At the RPBE//rev-vdW-DF2 level, the reaction Ru(CH2CHCHCH2)(PhEt)* → Ru(CH2CHCHCH)(PhEt)* + H* on Ru(0001) precovered with 0.6 PhEt per nm² (1.59 nm² cell, PhEt: ethylbenzene) (remark: the reactant is unbound in this method, so this means little) shows an intrinsic activation energy of the surface step, from the adsorbed reactant of 0.34 eV. According to optB88-vdW//rev-vdW-DF2, the reaction Mo((CH3)3CN)2Cl* → Mo((CH3)3CN)2* + Cl* on Mo(110) (remark: the same calculation in rev-vdW-DF2 missed its lab check; the barrier may be too low, as DFT didn't follow the whole path) has an intrinsic activation energy of the surface step, from the adsorbed reactant of 0.27 eV.